DFT results

BaHfN2 (R3m), (11-20) surface, 3.6 Å film by optB88-vdW -> surface energy σ 0.77 J/m²
VMoN2 (P-3m1), (10-10) facet, 4.8 Å thin film by DFT (PBE) (remark: doubtful: it includes the strain energy of another functional's geometry) -> surface energy σ 1.99 J/m²
AuAg (R-3m), (11-20) facet, 4.4 Å thin film by DFT (PBE) -> surface energy σ 0.88 J/m²
ordered GaP0.5Sb0.5 (P3m1), (11-20) facet, 4.1 Å thin film by PET-OMAD-S (machine-learned potential) -> surface energy σ 0.46 J/m²